DFT results

Formula; Case; Method; Remark; ¹¹⁵In quadrupolar coupling constant C_Q [MHz]; Quadrupolar asymmetry parameter η_Q
reduced-density amorphous InGaZnO₄ (ρ = 4.75 g cm⁻³); "In atom (bonded to 4 O; 2.13 Å from the defect) at an O vacancy holding one H (charge +1; as H on metal; the missing O was bonded to 2 In and 1 Ga; nearest metals Ga at 1.7 Å, In at 2.1 Å, Zn at 3.3 Å, In at 3.4 Å and In at 3.6 Å)"; r²SCAN; "such values missed their lab check, which had only other elements; a learned potential made the glass; includes a lasting rearrangement of the glass; the sign means little, as η is near 1"; -381; 0.93